Within DFT-r2SCAN, Ca4Zn (space group I4/m, No. 87) (lattice fixed to that of Sr4Zn) is found to have a mean density of states in a window of roughly ±0.2 eV centred on E_F of 0.916 states/eV per atom. Within DFT-r2SCAN, β-PtO2 (uniaxially strained by -1.5% along [001]) is found to have a mean atomic volume of 10.7 A^3/atom. HfPt2Au (space group I4/mmm, No. 139) was studied in DFT-r2SCAN, where its mean atomic volume equals 16.7 A^3/atom. BaHgSe2 (space group Amm2, No. 38) (uniaxially strained by +2% along [100]) was studied in DFT-PBEsol, where its lowest Γ-point phonon frequency excluding acoustic modes (imaginary reported as negative) equals 26.22 cm^-1. KGeO6I (space group P312) (+1.2% uniaxial strain along [1-100]) was studied in r²SCAN+D3(BJ), where its lowest Γ-point phonon frequency excluding acoustic modes (imaginary reported as negative) equals 114.7 cm^-1, its orientationally averaged electronic relative permittivity ε_r,∞ equals 2.928 and its mean long-wavelength refractive index equals 1.711. Pb2ZnSnTe4 (space group R-3m, No. 166) was studied in DFT (LDA), where its mean atomic volume equals 29.3 A^3/atom. antiperovskite La3InO (space group Pm-3m, No. 221) was studied in DFT-HSE06, where its formation energy from the elements equals -1.52 eV/atom. Sr2AuO2Cl (space group R-3m) was studied in DFT (LDA) (remark: doubtful: it includes the strain energy of another functional's geometry), where its formation energy from the elements equals -2.33 eV/atom. Within DFT-PBEsol, Hg3CdSeTe3 (space group Pmm2, No. 25) (remark: without LO-TO splitting) is found to have a highest-frequency Γ mode without LO–TO splitting of 160 cm^-1. Within DFT-HSE06, Sr5CaAg4Hg2 (space group C2/m, No. 12) (lattice fixed to that of Sr5CaAg4Zn2) is found to have a theoretical band gap E_g of 0.00 eV. Within r²SCAN+D3(BJ), In4TeSe2S (space group Cm, No. 8) ((100) biaxial strain, ε = -4.5%) is found to have a ΔE vs. the undeformed cell of 34.78 meV atom⁻¹ and an average in-plane stress (tensile positive) of -4.331 GPa. rock salt ScSe (space group Fm-3m, No. 225) ((001) biaxial strain, ε = +1%) was studied in LAK, where its mean density of states in a window of roughly ±0.2 eV centred on E_F equals 0.649 states/eV per atom, its mean carrier speed at the Fermi energy equals 6.281 10⁵ m/s, its ΔE vs. the undeformed cell equals 2.257 meV atom⁻¹ and its average in-plane stress (tensile positive) equals 2.127 GPa. Sr2AsBr (space group R-3m) was studied in WC, where its electron band mass equals 0.23 m0. CsK2OCl (space group P4/mbm, No. 127) was studied in DFT-r2SCAN, where its hole effective mass m_h* harmonically averaged over directions equals 0.975 m0, its Hill shear modulus equals 10.95 GPa, its E_VRH equals 27.75 GPa, its elastic modulus C11 equals 36.41 GPa and its elastic modulus C12 equals 11.85 GPa. Pt2Au3 (space group R-3m) (+1% biaxial strain in the (0001) plane) was studied in EAM (force field), where its mean atomic volume equals 17.6 A^3/atom. Within DFT-PBEsol, Cd2GeTe4 (space group I-4, No. 82) (lattice fixed to that of Hg2GeTe4) is found to have a lowest Γ-point phonon frequency excluding acoustic modes (imaginary reported as negative) of 42.16 cm^-1.